Simulation summary

Formula	Space group	Functional	Remark	Electron band mass [m_0]
CsTl2TaO4	Cm	N12	-	0.93
Zn3Cd3Se2Te4	P3m1	r2SCAN	-	0.11
Na2MnGeS4	I-4	r2SCAN	-	3.24
Cs2BiOF5	I4mm	r²SCAN+D3(BJ)-ATM	-	1.24
RbLiPdF6	P312	r²SCAN+D3(BJ)-ATM	doubtful	6.61
AuGaSiSe4	I-4	PBEsol	-	0.14
ordered Sc0.25In0.25Al0.5N	C2/m	PBEsol	-	0.57
MgCd2HgSe4	I-42m	HLE17	-	0.16
CaZrGe2O7	C2	PBEsol	-	0.50
MgCdZnTe3	P6_3mc	r2SCAN	-	0.13
ordered Ag2AuTa0.5Nb0.5S4	P-4m2	PBEsol	-	0.38
AgHg2AlTe4	I-42m	r2SCAN	-	0.05
Hf2PtSSe5	P3m1	rVV10	doubtful: the gap is so narrow that the bands may be inverted	0.50
LiLa2NbO6	P2_1/c	PBEsol	-	2.05
AlB3As2P2	Fmm2	HISS	-	0.31
LiTlO2	P3m1	WC	-	0.29